First-principles data

compound  symmetry  method  remark  ω<sub>max</sub>(Γ) [cm⁻¹]
LiCdPO4  I-4  MACE-MPA-0+D3(BJ) (machine-learned potential)  without LO-TO splitting  966
Hg1 K2 S3 Se1 Si1  Cm  HSE06  without LO-TO splitting  527
Cu1 Hf1 Mn3 Zn1  R3m  PET-OMat-S (machine-learned potential)  without LO-TO splitting  342
LaCuOSe  P4/nmm  r²SCAN  without LO-TO splitting  442